Q: What does PBEsol give for Hf8W (space group I4/mmm)?
A: The lowest optical phonon at the zone centre (negative if imaginary) is -49.48 cm⁻¹.

Q: What does CHGNet 0.3.0 (machine-learned potential) give for Ge3Si (space group P21/m)?
A: The lowest optical phonon at the zone centre (negative if imaginary) is 26.67 cm⁻¹.

Task: estimate the PBEsol result for ScB4N5 (space group I-4).
Answer: lowest optical phonon at the zone centre (negative if imaginary) 294.2 cm⁻¹, mean electronic relative permittivity 6.203, long-wavelength refractive index (mean over directions) 2.491 and birefringence (extraordinary less ordinary index) 0.049

Task: estimate the PBEsol result for Pb2BO3Br (space group P321).
Answer: lowest optical phonon at the zone centre (negative if imaginary) 62.12 cm⁻¹, mean electronic relative permittivity 4.475, long-wavelength refractive index (mean over directions) 2.115 and birefringence (extraordinary less ordinary index) -0.006

Task: estimate the PBEsol result for UIr2 (space group Fd-3m).
Answer: lowest optical phonon at the zone centre (negative if imaginary) -40.18 cm⁻¹

Task: estimate the AM05 result for Pb2SnSSe2 (space group P-3m1).
Answer: lowest optical phonon at the zone centre (negative if imaginary) 50.29 cm⁻¹

Task: estimate the MACE-MPA-0 (machine-learned potential) result for TiTa3Si2C6 (space group P3m1).
Answer: lowest optical phonon at the zone centre (negative if imaginary) 40.16 cm⁻¹

Task: estimate the SevenNet-l3i5 (machine-learned potential) result for Pb2CdSnTe4 (space group R-3m).
Answer: lowest optical phonon at the zone centre (negative if imaginary) 31.73 cm⁻¹

Q: What does PET-OMat-S (machine-learned potential) give for FeCoPd4Si10 (space group C2/m)?
A: The lowest optical phonon at the zone centre (negative if imaginary) is -86.59 cm⁻¹.

Q: What does PET-OMat-S+D3(BJ) (machine-learned potential) give for Al3As2Sb (space group P31m)?
A: The lowest optical phonon at the zone centre (negative if imaginary) is 56.23 cm⁻¹.

Task: estimate the PET-OMat-S (machine-learned potential) result for NiAgRh5 (space group R3m).
Answer: lowest optical phonon at the zone centre (negative if imaginary) 53.62 cm⁻¹

Q: What does PET-OMat-S (machine-learned potential) give for Mo6W5Ru (space group Immm)?
A: The lowest optical phonon at the zone centre (negative if imaginary) is 99.03 cm⁻¹.

Q: What does PET-OMat-S (machine-learned potential) give for CrCo5 (space group P-62m)?
A: The lowest optical phonon at the zone centre (negative if imaginary) is 185.4 cm⁻¹.

Q: What does SevenNet-l3i5 (machine-learned potential) give for HgGa2Te2Se2 (space group P1)?
A: The lowest optical phonon at the zone centre (negative if imaginary) is 36.16 cm⁻¹.

Task: estimate the SevenNet-0 (machine-learned potential) result for Nb4Ni (space group Fmmm).
Answer: lowest optical phonon at the zone centre (negative if imaginary) 57.28 cm⁻¹

Q: What does PBEsol give for LaY4 (space group R-3m)?
A: The lowest optical phonon at the zone centre (negative if imaginary) is 37.63 cm⁻¹.